{"formula": "Ir3Li", "sg": "Imm2", "xc": "r2SCAN + Boltzmann transport", "remark": "this method missed its lab check", "phonon-limited electron mean free path at 295 K along the a axis, calculated as ρλ divided by the phonon-limited resistivity [nm]": 6.11, "electron mean free path λ along b at 295 K, from the ρλ product and the phonon-limited resistivity [nm]": 4.79, "electron mean free path in the c direction at 295 K, as the ρλ product over the electron-phonon resistivity [nm]": 5.09, "electron mean free path along [100], weighted by contribution to the current, at 295 K [nm]": 6.99, "current-weighted electron mean free path along the b axis at 295 K [nm]": 5.58, "current-weighted electron mean free path along the c axis at 295 K [nm]": 5.59}
{"formula": "Pt2W", "sg": "Immm", "xc": "r2SCAN + Boltzmann transport", "remark": "this method missed its lab check", "phonon-limited electron mean free path at 295 K along the a axis, calculated as ρλ divided by the phonon-limited resistivity [nm]": 5.54, "electron mean free path λ along b at 295 K, from the ρλ product and the phonon-limited resistivity [nm]": 5.73, "electron mean free path in the c direction at 295 K, as the ρλ product over the electron-phonon resistivity [nm]": 5.26, "electron mean free path along [100], weighted by contribution to the current, at 295 K [nm]": 7.53, "current-weighted electron mean free path along the b axis at 295 K [nm]": 6.15, "current-weighted electron mean free path along the c axis at 295 K [nm]": 6.11}